Simulation summary

O_i point defect near the interface of a-ZrO₂ on a-Al₂O₃, 0.2 Å into the amorphous Al2O3 from interface 2, bonded to 1 Al + 1 O + 2 Zr at charge 0, bonded to 1 Al + 2 Zr at charge -2 | HISS (remark: one site in one model; shallow levels aren't counted) | equilibrium trap charge state with E_F at E_v of a-ZrO₂: 0.00 e | thermodynamically stable charge state for E_F at the a-ZrO₂ CBM: -2 e